Compound  Symmetry  Case  Method  Remark  Result
cubic boron arsenide  F-43m  C substituting for B, 1 × 10²⁰ cm⁻³ neutral defects, each with 1 unpaired spin  HSE06 (partly with r²SCAN force constants) + T-matrix and Boltzmann transport  the same calculation in r2SCAN missed its lab check; leaves out scattering by the defect's spin or reorientation; rough, as its electronic state depends on the k-points; the force constants are rough  mean phonon-defect scattering rate at 1.5 THz (force-constant perturbation only) 0.12 ns⁻¹; mean phonon-defect scattering rate at 2 THz (force-constant perturbation only) 0.41 ns⁻¹; mean phonon-defect scattering rate at 3 THz (force-constant perturbation only) 2.7 ns⁻¹; mean phonon-defect scattering rate at 4 THz (force-constant perturbation only) 14 ns⁻¹; mean phonon-defect scattering rate at 6 THz (force-constant perturbation only) 33 ns⁻¹; mean phonon-defect scattering rate at 8 THz (force-constant perturbation only) 32 ns⁻¹
β-gallium oxide  C2/m  H at an interstitial site, charge +1, atom: Ga with 4 O at 1.80 to 1.94 Å, 2.4 Å from the defect  HSE06 ΔSCF on r²SCAN geometries  such values missed their lab check, which had only other elements  Ga 2p XPS chemical shift vs. the equivalent site in the defect-free crystal 0.74 eV; Ga 2p core-level shift with respect to the site-averaged pristine bulk value 0.78 eV
the gas-phase reaction Al(CH3)Br2 → AlBr + CH3Br  -  -  ωB97M(2)//PBE0-D3(BJ)  not checked against measurements  ΔH_298K of reaction 275.2 kJ mol⁻¹
unsupported (010) nanosheet comprising 8 cationic layers of orthorhombic Pca21-HfO<sub>2</sub>  -  polar c axis, coverage of 2 H<sub>2</sub>O per 26 Å² on each face  r²SCAN+rVV10  not checked against measurements  average surface M–O_4c bond length 2.16 Å; Bader partial charge averaged over surface oxygen atoms bridging 4 cations -1.34 e; average M–OH bond length for surface OH coordinated to 1 cation 1.99 Å; mean net Bader charge of OH attached to 1 cation at the surface -0.66 e; average M–OH bond length for surface OH coordinated to 2 cations 2.14 Å; mean Bader charge of surface μ_2-OH -0.67 e
Si (silicon)  -  substitutional Rh, charge 0, spin 1/2, about C3v symmetry, nucleus: Si with 4 Si at 2.35 to 2.36 Å, 5.88 Å from the atom with the most spin, mean of 3 alike  PBEsol on HSE06 geometries  sensitive to the k-mesh  spin-up minus spin-down electron count in the atom's Voronoi cell 0.011 electrons
amorphous InGaZnO4 (cooled at 270 K/ps)  -  O atom (bonded to 2 In and 2 Zn; 2.82 Å from the defect) at an O vacancy (charge +2; the missing O was bonded to 2 In and 1 Zn; nearest metals Zn at 2.0 Å, In at 2.0 Å, In at 2.6 Å, Ga at 3.1 Å and Ga at 3.2 Å)  r²SCAN  not checked against measurements; a learned potential made the glass; without the cell's charged background, about 0.2 eV higher per unit of positive charge; with the core hole its sign may differ  initial-state ΔBE(O 1s) vs. the O mean in the defect-free film 0.02 eV; O 1s binding energy shift in the initial-state approximation, relative to the same atom without the defect 0.56 eV
bond scission step SiCl<sub>2</sub>OCH(CH<sub>2</sub>N(CH<sub>3</sub>)<sub>2</sub>)(CH<sub>3</sub>)* → SiClOCH(CH<sub>2</sub>N(CH<sub>3</sub>)<sub>2</sub>)(CH<sub>3</sub>)* + Cl* on the Si termination of NiSi<sub>2</sub>(111)  -  -  harmonic transition-state theory on r²SCAN+rVV10//rev-vdW-DF2  the same calculation in rev-vdW-DF2 missed its lab check on barriers  log10 of the rate constant of the forward reaction in s⁻¹ at 200 °C 1.9; log10 of the rate constant of the forward reaction in s⁻¹ at 300 °C 3.9; log10 of the rate constant of the forward reaction in s⁻¹ at 400 °C 5.3; log10 of the reverse rate constant in s⁻¹ at 300 °C, per site at unit coverages 5.9
Al grown pseudomorphically on W(110)  -  1 ML coverage  r²SCAN+rVV10  -  work function 4.60 eV; min. distance, first deposited layer to substrate tungsten atoms 2.75 Å; abs(μ<sub>spin</sub>) per atom (Hirshfeld, top layer) 0.00 Bohr magnetons
hydrogenated amorphous silicon carbonitride (SiCN:H) with 39% H (modelled as Si36N22C28H54)  -  reaction Si-N + H2O → Si-OH + H-N of one molecule with one Si-N bond, at one 1.77 Å bond picked as typical, with the attacked Si bonded to 1 N and 3 C, and the leaving N to 3 Si at angles of 113° and 119° to the bond  rev-vdW-DF2 on r²SCAN+rVV10 geometries  the same calculation in r2SCAN+rVV10 missed its lab check on reaction energies; the glass is a bond-switching model  ΔE<sub>r</sub> with respect to the isolated gas molecule and the empty glass host (exothermic if < 0) 0.41 eV
reaction (Cp)* → CHCHCHCHCH* on Al-terminated θ-CuAl2(001)  -  -  harmonic transition-state theory on optB88-vdW//rev-vdW-DF2  the same calculation in rev-vdW-DF2 missed its lab check on barriers  log10 of the rate constant of the forward reaction in s⁻¹ at 200 °C -1.8; log10 of the rate constant of the forward reaction in s⁻¹ at 300 °C 0.6; log10 of the rate constant of the forward reaction in s⁻¹ at 400 °C 2.3; decadic logarithm of the backward rate coefficient in s⁻¹ at 300 °C 1.3
F_i defect in amorphous Ga-Zn oxide, cation ratio Ga:Zn = 1:5  -  fluoride when the charge is -1, F bridging Ga, Zn and Zn at 1.99, 2.13 and 2.19 Å respectively, Fermi level at the CB minimum, chemical potential set by ½F<sub>2</sub>  HSE06  a learned potential made the glass; not checked against measurements; one site in one model  E<sub>f</sub> (q = -1) -3.19 eV
Ru (ruthenium)  P6<sub>3</sub>/mmc  Cl adatom on the (0001) surface, Cl at a mid-terrace hcp site, coordinated to 3 terrace Ru atoms, one Cl every 8.1 Å along the step direction, B-type step (close-packed, triangular microfacet), unreconstructed stepped (01-19) surface with alternating A/B steps and terraces averaging 10.5 Å wide  PBEsol  -  height h above the ideal (unrelaxed) terrace 1.82 Å; minimum Cl-Ru distance 2.42 Å
AlN (aluminum nitride)  -  Si substituting for N, charge +1, spin 1, about Cs symmetry, nucleus: Si with 4 Al at 2.26 to 2.41 Å, part of the defect and with the most spin  r²SCAN on HSE06 geometries  -  spin-up minus spin-down electron count in the atom's Voronoi cell 0.947 electrons
neutral Pd atom interacting with a neutral Xe atom in vacuum  -  collision: head-on, energy: CM frame, electronic state: lowest found  scalar-relativistic PBE0  not checked against measurements  r<sub>min</sub>(E = 1000 eV) 0.724 Å; r<sub>min</sub>(E = 3000 eV) 0.523 Å
H_i defect in amorphous In-Zn oxide, cation ratio In:Zn = 1:5  -  Δμ = 0 relative to ½H<sub>2</sub>, E<sub>F</sub> = CBM, sample 6 with 150 atoms  HISS  a learned potential made the glass; not checked against measurements; includes a lasting rearrangement of the glass  most-stable-site formation energy (charge -1, OH plus two adjacent trapped electrons) 0.40 eV
pristine RuAl(110)  -  F atom (bonded to Si) of intact adsorbed SiF4, surface coverage 1.00 nm⁻²  r²SCAN ΔSCF on r²SCAN+rVV10 geometries  its lab check passed, but had no case like this; partly dissociated, with a bond stretched by over 18%; at best metastable, as a reacted form is lower  F 1s core-electron binding energy (CEBE) from E<sub>F</sub> on a scale anchored to one measured line 685.55 eV